First-principles data

crystal  space group  case  method  remark  result
GeAsSe  C2/m  O on Se's site, in the growth that favours it most  r2SCAN+rVV10 with HSE06 band edges  -  energy of defect formation with the Fermi level at the gap centre 0.90 eV
orthorhombic CuPdSbS<sub>3</sub>  No. 19  Pd<sub>Sb</sub>, growth conditions most conducive to defect formation  r2SCAN with HSE06 band edges  further charges may be stable  formation energy in the +1 charge state with the Fermi level at the valence band maximum 1.72 eV; formation energy in the -1 charge state with the Fermi level at the valence band maximum 1.71 eV; formation energy in the -2 charge state with the Fermi level at the valence band maximum 3.26 eV; formation energy in the -3 charge state with the Fermi level at the valence band maximum 4.93 eV
2H-SiC  P63mc  C vacancy  HSE  further charges may be stable  zero-phonon line for hole capture in charge state +1 1.66 eV; E<sub>rel</sub> (h⁺ capture at q = +1) 0.44 eV; average vibrational quantum for hole capture by a center of charge +1 73 meV; lower-bound estimate of the Huang–Rhys parameter S for hole trapping in charge state +1 6.0; ΔE<sub>b</sub> (classical, nonradiative hole capture, q = +1) 0.86 eV; emission peak energy for radiative hole capture in charge state +1 1.22 eV
Sc2Cr4Si5  Ibam  (010) surface, ending in Si over Cr  r²SCAN  -  local magnetic moment of the topmost Cr atoms 2.55 μB
X2-lutetium oxyorthosilicate  -  Zr<sub>Lu</sub>, 8f site at (0.14, 0.12, 0.84), most favorable growth conditions for the defect  r2SCAN with HSE06 band edges  -  energy of defect formation with the Fermi level at the gap centre -0.75 eV
La2Ti3O9  C2/m  (31-1) surface, ending in Ti3O6 over La2O3, from the bulk band edges  HSE  -  electron affinity 3.70 eV
tetragonal Si<sub>2</sub>BP  No. 122  (101) slab, top layer P, then Si, from the bulk band edges  r²SCAN  -  ionization energy 5.52 eV
orthorhombic titanium tin oxide Ti<sub>3</sub>Sn<sub>7</sub>O<sub>20</sub>  No. 65  V<sub>Sn</sub>, 4l Wyckoff site, x = 0, y = 0.5, z = 0.1  r2SCAN with HSE06 band edges  -  unpaired-electron count n<sub>unp</sub> at a net charge of +1 1; unpaired-electron count n<sub>unp</sub> at a net charge of 0 0.00; unpaired-electron count n<sub>unp</sub> at a net charge of -1 1; unpaired-electron count n<sub>unp</sub> at a net charge of -2 0.00; unpaired-electron count n<sub>unp</sub> at a net charge of -4 0.00
alpha-Al2O3  R-3c  O vacancy  HSE  -  total magnetisation (charge state +2) 0 μB; total magnetisation (charge state +1) 1 μB; total magnetisation (charge state 0) 0 μB; total magnetisation (charge state -2) 0 μB
diamond-cubic Ge  Fd-3m  In on Ge's site next to interstitial H  HSE  shallow levels aren't counted  sole stable charge state q 0 e
hexagonal ordered Hf<sub>0.5</sub>Zr<sub>0.5</sub>AuGa  No. 187  (10-11) slab, top layer half a plane of Au, then Ga and, on the other side, top layer half a plane of Au, then Zr  r²SCAN  -  average surface formation energy 1.81 J/m²; isotropic part of the mean tensile surface stress 0.9 N/m
NaPrTe2  Fd-3m  Mg on Na's site, in the growth that favours it most  r2SCAN+rVV10 with HSE06 band edges  -  formation energy in the +1 charge state with the Fermi level at the valence band maximum -1.03 eV; formation energy in the 0 charge state with the Fermi level at the valence band maximum 0.57 eV
Sr2CaO3  P-3m1  Cl on O's site, site 2d at 1/3 2/3 0.85  r2SCAN with HSE06 band edges  -  (+/0) charge transition level above the VBM 4.84 eV; donor ionization energy (+/0) 0.03 eV
Ba3Nb2O2(PO4)4  P-1  Ti on Nb's site  r2SCAN with HSE06 band edges  -  zero-phonon line (ZPL) for electron capture at q = 0 3.30 eV; relaxation energy for electron capture in charge state 0 1.55 eV; average vibrational quantum for electron capture by a centre of charge 0 74 meV; lower limit of the Huang-Rhys parameter for electron capture at q = 0 21.0; classical NMP barrier (e⁻ capture, initial charge state 0) 0.49 eV; luminescence peak if a centre of charge 0 captures an electron radiatively 1.75 eV
Ba4Ga4SnSe12  P-421c  (100) surface, ending in Se over Ga and BaSe, from the bulk band edges  r2SCAN+rVV10  -  electron affinity 3.47 eV
rhombohedral ordered Cd<sub>0.5</sub>Zn<sub>0.5</sub>Te<sub>0.5</sub>Se<sub>0.5</sub>  No. 160  (11-20) slab, top layer CdZnTeSe, then CdZnTeSe  r2SCAN+rVV10  -  outward displacement of the outermost Cd atoms relative to the slab centre -0.54 Å; outward displacement of the outermost Zn atoms relative to the slab centre -0.52 Å; outward displacement of the outermost Te atoms relative to the slab centre 0.21 Å; outward displacement of the outermost Se atoms relative to the slab centre 0.19 Å
triclinic La(H<sub>2</sub>PO<sub>2</sub>)<sub>3</sub>·H<sub>2</sub>O  No. 2  (01-1) slab, top layer H, then H, 2 H, P and O  r2SCAN+rVV10  -  outward displacement of the outermost H atoms relative to the slab centre -0.03 Å
diamond cubic Si  Fd-3m  Bi on Si's site next to interstitial C  HSE  the host may rearrange around Bi_Si–C_i(0)  association energy (energy released on pairing) for (Bi<sub>Si</sub>-C<sub>i</sub>)<sup>0</sup> from Bi<sub>Si</sub><sup>+</sup> + C<sub>i</sub><sup>-</sup> 0.82 eV
monoclinic YScO<sub>2</sub>(O<sub>2</sub>)  No. 8  V<sub>Sc</sub>  r2SCAN with HSE06 band edges  further charges may be stable  emission FWHM at room temperature for electron capture in charge state -2 0.80 eV
bixbyite indium(III) oxide  No. 206  (Zn<sub>In</sub>–Ge<sub>In</sub>) defect complex  PBE0  -  association energy (energy released on pairing) for (Ge<sub>In</sub>-Zn<sub>In</sub>)<sup>+</sup> from Ge<sub>In</sub><sup>+</sup> + Zn<sub>In</sub><sup>0</sup> 0.21 eV; association energy (energy released on pairing) for (Ge<sub>In</sub>-Zn<sub>In</sub>)<sup>0</sup> from Ge<sub>In</sub><sup>+</sup> + Zn<sub>In</sub><sup>-</sup> 0.49 eV
alpha-zirconium tungstate  -  F<sub>O</sub>, Wyck. 4a, frac. coords. 0.48 0.48 0.48, most defect-favoring growth limit  r2SCAN with HSE06 band edges  -  energy of defect formation with the Fermi level at the gap centre -0.37 eV
aluminum arsenide  -  As<sub>Al</sub>  r2SCAN with HSE06 band edges  -  emission FWHM at room temperature for hole capture in charge state 0 0.25 eV
orthorhombic strontium metaborate  No. 60  F<sub>O</sub>, Wyckoff 8d, x = 0.09, y = 0.24, z = 0.59  HSE  -  (+/-) charge transition level above the VBM 4.90 eV; (+/-) charge transition level below the CBM 1.93 eV
orthorhombic cobalt gallium germanide Co<sub>3</sub>Ga<sub>2</sub>Ge  No. 65  (110) slab, top layer half a plane of Ge, then Co  r²SCAN  -  direction-averaged surface stress (tensile positive) 2.2 N/m
trigonal magnesium antimonide  No. 164  Li<sub>Mg</sub>, on the 1a site, fractional coordinates 0, 0, 0  r2SCAN+rVV10 with HSE06 band edges  -  acceptor ionization energy (0/-) 0.01 eV; (0/-) charge transition level below the CBM 0.62 eV
trigonal magnesium niobium oxide Mg<sub>3</sub>Nb<sub>6</sub>O<sub>11</sub>  No. 164  (10-10) slab, top layer half a plane of O, then MgO  r²SCAN  -  surface formation energy 1.77 J/m²
perovskite YGaO<sub>3</sub>  -  Mg<sub>Y</sub>  r2SCAN with HSE06 band edges  -  unpaired-electron count n<sub>unp</sub> at a net charge of +2 1; unpaired-electron count n<sub>unp</sub> at a net charge of +1 0.00; unpaired-electron count n<sub>unp</sub> at a net charge of 0 1; unpaired-electron count n<sub>unp</sub> at a net charge of -1 0.00
rhombohedral Y<sub>3</sub>Ag<sub>2</sub>Al<sub>7</sub> intermetallic  No. 166  silicon dissolved at low concentration  r²SCAN  it replaces Al; with a chemical potential of -0.44 eV for the replaced atom  enthalpy of dissolution of the solute from its elemental form -0.17 eV
cubic carbon  No. 227  (H<sub>i</sub>–Ge<sub>C</sub>) defect complex  HSE  Ge_C–H_i(0) is lower with its parts further apart  total magnetisation (charge state 0) 1 μB
Zn<sub>0.5</sub>Cd<sub>0.5</sub>Te  No. 186  random-alloy phase  r2SCAN+rVV10  -  average Zn–Te nearest-neighbor distance 2.65 Å; average Cd–Te nearest-neighbor distance 2.81 Å
Y3Ga5O12  Ia-3d  F on O's site  r2SCAN with HSE06 band edges  -  unpaired-electron count n<sub>unp</sub> at a net charge of +1 0.00; unpaired-electron count n<sub>unp</sub> at a net charge of 0 1; unpaired-electron count n<sub>unp</sub> at a net charge of -1 0.00
triclinic ordered Ba<sub>0.75</sub>Sr<sub>0.25</sub>MoO<sub>4</sub>  No. 1  (01-1) slab, top layer 2 Ba, then 2 O and, on the other side, top layer BaSr, then 2 O  r²SCAN  -  average surface formation energy 0.55 J/m²; isotropic part of the mean tensile surface stress 0.1 N/m